Calculated properties

Within MVS, Ba₅Sb₂OTe in P4/mmm, No. 123 is found to have a reciprocal of the direction-averaged inverse hole effective mass of 0.336 m0.